Calculated properties

bcc tantalum metal | r2SCAN | aggregate shear modulus: 66.4 GPa | isotropic modulus of elasticity E: 180 GPa | effective isotropic Poisson ratio: 0.353 | elastic stiffness coefficient c<sub>11</sub>: 275 GPa | elastic stiffness coefficient c<sub>12</sub>: 168 GPa | elastic stiffness coefficient c<sub>13</sub>: 168 GPa; vs observed: shear modulus 69.3 GPa (300 K, Hill average of single-crystal elastic constants), Young's modulus 185 GPa (bcc), Poisson's ratio 0.34 (polycrystal, annealed, commercial purity), C11 267 GPa (bcc), C12 154.5 GPa (bcc, 298 K)